Calculated properties

r2SCAN meta-GGA gives monoclinic K2AgAuS2 (#12) an electron effective mass m* of 0.42 m_e. MS-PBEl predicts that a tin-on-gallium substitution (Sn_Ga) in tetragonal NbRhCoGa (#119) (Sn doping level: 20%) has a density of states within about 0.4 eV of the Fermi energy of 0.608 states/eV per atom. HSE06 hybrid DFT predicts that the (010) surface plane of orthorhombic La2NiSb (#62) (t_film = 4.5 Å) (remark: doubtful: it includes the strain energy of another functional's geometry) has a surface energy of 1.04 J m-2. MACE-MPA-0 (machine-learned potential) predicts that N substituting for O (6-fold site) in Ca10Bi4O3 (I4/mmm) (1 in 6) has a substitutional energy of 2.97 eV. HSE06 hybrid DFT predicts that the (001) surface of MnP-type NiSi (Pnma) (8.3 Å film) (remark: doubtful: it includes the strain energy of another functional's geometry) has a surface energy of 2.05 J m-2. WC predicts that the (100) surface plane of tetragonal BeCd3Te4 (#121) (t_film = 9.4 Å) has a CBM depth below vacuum of 4.66 eV. DFT (PBEsol) gives the (10-10) surface plane of rhombohedral MgHfAs2 (#166) (t_film = 6.6 Å) a density of states within about 0.2 eV of the Fermi energy of 0.408 states/eV per atom. PET-OMat-S (machine-learned potential) gives a lead-on-tin substitution (Pb_Sn) in trigonal TaSn2 (#153) (1 out of 18) a substitutional energy of 0.86 eV. r2SCAN meta-GGA predicts that an arsenic-on-selenium substitution (As_Se) (site 2 of 3) in monoclinic MgSn4Se5 (#12) (1 out of 15) has a unit-cell parameter a of 7.200 angstrom and a b lattice parameter of 4.157 angstrom. DFT (PBEsol) gives orthorhombic ordered V2Hf0.5Ti0.5O5 (#38) a density of states within about 0.4 eV of the Fermi energy of 0.622 states/eV per atom, a spin polarisation in the vicinity of the Fermi level of 95.53 % and a largest atomic spin magnetic moment of 1.498 Bohr magnetons. DFT (PBEsol) predicts that tetragonal Ba2SrMg (#99) has a calculated bandgap energy of 0.00 eV. PET-OMAD-S+D3(BJ) (machine-learned potential) gives monoclinic BaSeS (#9) a mean atomic volume of 28.8 Å³ per atom. r2SCAN meta-GGA predicts that monoclinic YGaSc4Al4N10 (#5) has a hole effective mass (harmonic mean over directions) of 0.501 m_e and an alloy formation enthalpy from the C2/m parent compounds YSc2Al2N5 and GaSc2Al2N5 of 0.445 meV per atom. TPSS predicts that Au5Sn (C2/m) has a R at 589 nm of 74.64 %, an imaginary part of the refractive index at 589 nm of 4.216, an optical constant n at 193 nm of 1.496 and an imaginary part of the refractive index at 193 nm of 1.799. OFR2 predicts that a neutral Cu vacancy (site 1 of 3) in Sr2Cu4InGe3 (P-4m2) (30-atom cell, from the pure elements) (remark: doubtful: it includes the strain energy of another functional's geometry) has a formation energy E_f of 0.92 eV. HSE06 hybrid DFT predicts that the (010) surface of Sr3Au2Ga4 (C2/m) (9.0 Å film) (remark: doubtful: it includes the strain energy of another functional's geometry) has a surface energy of 0.86 J m-2. DFT (PBEsol) gives a palladium-on-rhodium substitution (Pd_Rh) in cubic LiScRhSb (#216) (1 out of 8) (remark: doubtful) a substitutional energy of 0.98 eV. HSE06 hybrid DFT gives monoclinic Li4Sc3InTe8 (#12) a formation energy from the elements of -1.17 eV atom⁻¹. DFT-LDA gives Mg5PbNb2Ir8 (Fmm2) (close pair) (remark: doubtful: it includes the strain energy of another functional's geometry) a pair interaction energy (negative = attractive) of 0.728 eV. rVV10 gives Pd3NiSe8 (C2/m) a density of states within about 0.4 eV of the Fermi energy of 0.452 states/eV per atom. SevenNet-l3i5 (machine-learned potential) predicts that tetragonal RbKCdO2 (#107) (remark: without LO-TO splitting) has a top zone-centre optical mode of 603 cm-1. PET-MAD-S 1.6 (machine-learned potential) gives monoclinic Cd2Ir2AlSn3 (#8) a polycrystalline shear wave velocity of 2.033 km/s and an elastic-constant Debye temperature TD of 250.4 K. MS0 predicts that the neutral palladium vacancy (V_Pd) in tetragonal ordered Mg0.5Zn0.5Pd (#139) (32-site supercell) has a density of states within about 0.4 eV of the Fermi energy of 0.262 states/eV per atom. MS1 gives tetragonal TaTi2Mo5 (#131) a calculated bandgap energy of 0.00 eV. MACE-MPA-0 (machine-learned potential) predicts that the (11-20) surface of WMo2AlN4 (P3m1) (7.4 Å film) has a surface energy of 1.32 J m-2. HISS gives the (100) surface plane of orthorhombic NbNiAs (#62) (t_film = 12.5 Å) a density of states within about 0.2 eV of the Fermi energy of 0.437 states/eV per atom. r2SCAN meta-GGA gives the neutral titanium vacancy (V_Ti) (site 1 of 3) in tetragonal ordered Hf0.2Zr0.2Ti0.6N (#107) (50-site supercell) an average outward displacement of the defect's nearest neighbors of 0.115 angstrom and a maximum host-atom displacement of 0.145 angstrom. r2SCAN meta-GGA predicts that a cadmium-on-niobium substitution (Cd_Nb) in Cr3Si-type Nb3Si (1 out of 24) has a substitutional energy of 1.08 eV. r2SCAN+D3(BJ) predicts that a neutral Pt vacancy in Ir3PtGe4 (Pm) (32-atom cell) has a density of states within about 0.4 eV of the Fermi energy of 0.344 states/eV per atom. HSE06 hybrid DFT predicts that a neutral zirconium antisite on the aluminum site (Zr_Al) in tetragonal ScZrTiAl (#129) (32-site supercell) has a density of states within about 0.4 eV of the Fermi energy of 0.774 states/eV per atom. SevenNet-l3i5 (machine-learned potential) predicts that the neutral silicon vacancy (V_Si) (site 1 of 8) in triclinic ordered Si0.5Ge0.1875Sn0.3125 (#1) (32-atom cell, chemical potentials of the pure elements) has a formation energy E_f of 0.64 eV. N12 gives the neutral indium vacancy (V_In) (site 3 of 3) in orthorhombic YSc2In3N6 (#25) (24-site supercell) (remark: doubtful: the moment doesn't fit the electron count, so bands are partly filled on this k-mesh) a total spin moment per cell of 0.847 Bohr magnetons and a largest atomic spin magnetic moment of 0.124 Bohr magnetons.